Calculated properties

With DFT-HSE06, we obtain for the (100) facet of ScAsTe (P4/nmm) (9.7 Å thin film) (remark: doubtful: it includes the strain energy of another functional's geometry) a surface energy of 0.9 J/m².